Simulation summary

| Crystal | Symmetry | Functional | Result |
|---|---|---|---|
| CaMgGa2 | Pnma | DFT (r2SCAN) | first-neighbor distance r(Ga–Ga) 2.49 Å; NN Mg–Ga separation 2.71 Å; NN Ca–Ga separation 3.21 Å |
| Co₃Ti₂Y | P4/mmm | DFT (r2SCAN) | NN Ti–Co separation 2.54 Å; NN Y–Co separation 2.94 Å |
| AlNiCoNb | F-43m | DFT (r2SCAN) | NN Co–Al separation 2.58 Å; NN Nb–Co separation 2.58 Å; NN Nb–Ni separation 2.58 Å |
| PdRa₄ | P2/m | r²SCAN+rVV10 | NN Ra–Pd separation 3.18 Å |